{"formula": "W_Si at the (114)[1-10] symmetric tilt grain boundary in C11b WSi2", "case": "1 antisite/0.82 nm²", "xc": "RPBE", "remark": "not checked against measurements; the fracture surfaces are metastable", "Rice-Wang change in the work of separation per antisite atom (negative if embrittling) (antisite atom left where the cleavage finds it) [eV]": 0.86}